First-principles data

Task: estimate the WC result for GaAl<sub>3</sub>Sb<sub>3</sub>As in No. 25 (biaxially strained by +1.5% in the (100) plane, cell otherwise fixed).
Answer: calculated band gap 0.33 eV

Q: What does EV93 give for Cs<sub>2</sub>SnCd<sub>2</sub>Te<sub>4</sub> in No. 12?
A: The calculated band gap is 1.10 eV.

Task: estimate the HSE06 result for NaIr<sub>2</sub> in No. 227 (lattice parameters set to NaPt<sub>2</sub> values).
Answer: calculated band gap 0.00 eV

Q: What does HISS give for vacancy-ordered double perovskite Rb<sub>2</sub>PbCl<sub>6</sub> (lattice parameters set to Rb<sub>2</sub>PoCl<sub>6</sub> values)?
A: The calculated band gap is 2.99 eV.